- a-Si3N4 with 4.3 NH2/nm² and 4.3 NH/nm², etch step (*N)2(*NH)Si(NH2) + HF(g) + HF(g) → (*N)2SiF(NH2)···*NH2 + HF(g) (HF adding across the Si-N back bond (to *NH), with a second HF as the proton's relay), at the Si initially bonded to N at 1.71, 1.71, 1.81 and 1.85 Å, 1.16 nm² cell: r2SCAN+rVV10 (remark: a proton is already shared or passed in the adsorbed state; one patch of a glass that a learned potential made; one site of one small amorphous model; the surface is metastable, as it has a lower form) zero-point vibrational energy (ZPVE) correction to the coadsorption energy of the two unreacted molecules 0.19 eV